First-principles data

| formula | symmetry | system | theory | electronic density of states near the Fermi level (within about 0.4 eV) [states/eV per atom] |
|---|---|---|---|---|
| Rh<sub>4</sub>Pt | I4/m | - | HSEsol | 1.009 |
| Ru<sub>2</sub>Cu<sub>7</sub>Al<sub>3</sub> | P3m1 | neutral Al<sub>Ru</sub> (next to 4 Al, 9 Cu and 1 Ru), 36-atom simulation cell | PBEsol | 0.437 |